We ran HSE06 ΔSCF on r2SCAN geometries on a Zn atom (neighbours O at 1.96, 2.00 and 2.14 Å; H at 1.63 Å; nearest metal Ga at 2.86 Å; 1.63 Å from the defect) at an O vacancy holding one H (charge +1; as H on metal; the missing O was bonded to 2 Ga and 2 Zn; nearest metals Zn at 1.9 Å, Ga at 1.9 Å, Zn at 2.4 Å, Ga at 2.4 Å and Zn at 3.4 Å) in amorphous Ga-Zn-O with Ga:Zn = 2:1 (remark: not checked against measurements; a learned potential made the glass; without the cell's charged background, about 0.2 eV higher per unit of positive charge) and found that its core-level Zn 2p binding-energy shift (relative to its element's mean in the defect-free film) is 0.53 eV. When antipolar orthorhombic (Pbca) Hf0.5Zr0.5O2 doped with 12.5 cat.% Eu, charge-compensated by oxygen vacancies on 3.12% of the O sites (fully relaxed, single Hf14Zr14Eu4O62 SQS) is calculated with DFT (PBEsol) (remark: not checked against measurements), the energy relative to the polar Pca21 phase is 0.1 meV per formula unit. When the reaction Ru(hfac)2(CO)2* + O* → Ru(CF3C(O)CC(CF3)O)(hfac)(CO)2* + OH* on Ru(0001) precovered with 5.0 O per nm² (1.59 nm² cell, hfac: hexafluoroacetylacetonate) is calculated with harmonic transition-state theory on r2SCAN+rVV10//rev-vdW-DF2 (remark: the same calculation in rev-vdW-DF2 missed its lab check on clean surfaces' barriers; may be too fast, as any rise to the separated fragments isn't counted), the log10 of the forward rate constant in s⁻¹ (200 °C, per site at unit coverages) is -8.1, the log10 of the forward rate constant in s⁻¹ (300 °C, per site at unit coverages) is -4.3 and the log10 of the forward rate constant in s⁻¹ (400 °C, per site at unit coverages) is -1.7. When a rearranged form of hydroxylated tetragonal SrTiO3(001), SrO-ended, with OH that bridge two Sr and lattice OH, after adsorbing 5.0 HCl per nm² (1.21 nm² cell) is calculated with r2SCAN+rVV10 (remark: a rebuilt layer, which a real surface needn't reach), the shift of the vacuum level from the unmodified surface (against the potential deep in the slab) is 1.51 eV.